Calculated properties

| formula | symmetry | system | method | remark | result |
|---|---|---|---|---|---|
| orthorhombic hafnium silicide HfSi2 | Cmcm | free-standing (001) nanofilm (thickness 0.73 nm), 4-atomic-layer-thick film | RPBE on rescaled r2SCAN geometries | this method missed its lab check on elements' work functions | work function 4.22 eV |
| tetragonal tantalum phosphide TaP | I4_1md | free-standing [100] nanowire (d = 1.7 nm), 48 atoms per unit cell, composition Ta24P24 | DFT (r2SCAN) | this method missed its lab check on elements' work functions; magnetic here, unlike the bulk, perhaps spuriously | work function 4.21 eV |
| cubic osmium silicide OsSi | Pm-3m | free-standing (100) nanofilm (thickness 1.91 nm), atomic layers: 13, termination: Si on both faces | RPBE on rescaled r2SCAN geometries | this method missed its lab check on elements' work functions | work function 5.10 eV |
| initially bare NbN(100), after replacing 1.3 N per nm² by O | - | 0.78 nm² cell | rev-vdW-DF2//r2SCAN+rVV10 | a rebuilt layer, which a real surface needn't reach | work function 4.23 eV; modification-induced work function change, ΔΦ 0.67 eV |
| tetragonal Al3Hf intermetallic | I4/mmm | free-standing [110] nanowire (d = 0.56 nm), tI8 D0₂₂ lattice, 8 atoms per period along the axis, as Al6Hf2 | DFT (r2SCAN) | this method missed its lab check on elements' work functions; partly reconstructed from the ideal cut; magnetic here, unlike the bulk, perhaps spuriously | work function 3.64 eV |
| orthorhombic titanium silicide TiSi2 | Fddd | free-standing (010) nanofilm (thickness 1.24 nm), a < b < c, 18 atomic layers thick, both surfaces Si-terminated and cut 0.72 Å above the next Ti layer, ordered Cl adlayer of 4.9 atoms/nm² on the top surface | RPBE on rescaled r2SCAN geometries | this method missed its lab check on elements' work functions | WF (avg. of top and bottom faces) 4.65 eV |
| N/Ir(100) with 0.9 N atoms nm⁻² adsorbed on the originally clean surface | - | A = 1.18 nm² per surface cell | r2SCAN+rVV10 | this method missed its lab check on level shifts | work function 5.73 eV; modification-induced work function change, ΔΦ -0.01 eV |
| an adlayer of P(CH3)3 on Al/Cu-terminated θ-CuAl2(101) | - | 1.41 nm² cell | rev-vdW-DF2 | the surface itself rearranges; at best metastable in rev-vdW-DF2; a forced packing, past saturation | work function of the adsorbate-covered surface at 4.3 per nm² 2.25 eV; Δq_Bader per adsorbate (mean, negative for electron gain) at 4.3 nm⁻² 0.01 e |
| Cu3Al | Pmmn | free-standing 1.26 nm thick (100) film, with the a axis shorter than b, 6 atomic layers | RPBE on rescaled r2SCAN geometries | this method missed its lab check on elements' work functions | work function 4.63 eV |
| hexagonal Os | P6_3/mmc | free-standing (0001) nanofilm (thickness 1.08 nm), thickness: 5 atomic layers, adsorbate: O (ordered, top side only), coverage: 7.7 atoms/nm² | DFT (r2SCAN) | this method missed its lab check on elements' work functions | WF (avg. of top and bottom faces) 5.50 eV |
| O-covered CoSi2(111), Si-Co-Si trilayer terminated (24.6 O per nm², starting from the bare surface) | - | A = 1.10 nm² per surface cell | r2SCAN+rVV10 | a rebuilt layer, which a real surface needn't reach; the slab may be too thin | work function 5.31 eV; modification-induced work function change, ΔΦ -0.02 eV |
| adlayer of PtCp on Pt(111) | - | lateral cell area: 1.69 nm² | rev-vdW-DF2 | lies above a mixture of thinner and denser layers in rev-vdW-DF2 | work function of the adsorbate-covered surface at 1.8 per nm² 4.07 eV; Δq_Bader per adsorbate (mean, negative for electron gain) at 1.8 nm⁻² 0.19 e; work function of the adsorbate-covered surface at 3.0 per nm² 3.77 eV; Δq_Bader per adsorbate (mean, negative for electron gain) at 3.0 nm⁻² 0.12 e |
| N/Rh(100) with 7.0 N atoms nm⁻² adsorbed on the originally clean surface | - | A = 1.15 nm² per surface cell | rev-vdW-DF2//r2SCAN+rVV10 | r2SCAN+rVV10 missed its lab check on level shifts; r2SCAN+rVV10's magnetism here may be an artefact | work function 5.59 eV; modification-induced work function change, ΔΦ 0.21 eV |
| NbSi2 | P6222 | free-standing 2.2 nm thick (0001) film, 10 atomic layers | DFT (r2SCAN) | this method missed its lab check on elements' work functions | work function 4.04 eV |
| Pt2Al3 | P-3m1 | free-standing 0.58 nm diameter [2-1-10] nanowire, 7 atoms per repeat, as Al4Pt3 | RPBE on rescaled r2SCAN geometries | this method missed its lab check on elements' work functions | work function 4.33 eV |
| OsAl | Pm-3m | free-standing 0.75 nm thick (100) film, 5 atomic layers, both faces Al-terminated | DFT (r2SCAN) | this method missed its lab check on elements' work functions | work function 3.05 eV |